Calculated properties

Compound  Space group  Theory  Calculated band gap [eV]
Ca3Bi2O  Cmcm  HSE06  0.00
monoclinic Rb3TaBr2F6  C2/m  HSE06  4.46